First-principles data

compound	space group	case	method	remark	¹¹⁵In isotropic hyperfine constant [MHz]	¹¹⁵In dipolar hyperfine coupling T (A∥ = A_iso + 2T) [MHz]
zinc-blende InP	F-43m	C on P's site next to C on P's site, charge +1, spin 1/2, about Cs symmetry, nucleus: In with 3 P at 2.56 to 2.63 Å and 1 In at 3.08 Å, 4.02 Å from the atom with the most spin	hybrid DFT (HSE06)	this charge is never the stable one; the isotropic part lacks core polarization	460	26.1